La2ScGaO6 [R-3]; DFT-r2SCAN; theoretical density 6.48 g/cc; energy above the convex hull of competing phases 17 meV/atom; crystal binding energy relative to isolated atoms 6.57 eV atom⁻¹